Computed values

crystal; system; functional; remark; result
amorphous In-Zn oxide (In:Zn = 2:1); In atom (bonded to 6 O at 2.11 to 2.33 Å), defect-free, quenched sample 7; r²SCAN with semicore states; "such values missed their lab check, which had only other elements; a learned potential made the glass"; ¹¹⁵In NQCC (C_Q) 203 MHz
WS2; recoiling S atom, 2H polytype, bonded to 3 W, 150-atom cell at 0 K, at r2SCAN+rVV10's lattice, kicked along [0.8 -1 0.2 -0.14], 60° from pointing at a bonded neighbour, on a line that passes 1.4 Å from the S atom 2.8 Å ahead, one trajectory after a recoil of 14.3 eV; PBEsol on r²SCAN geometries; not checked against measurements; maximum potential energy along the trajectory relative to the perfect crystal 10.79 eV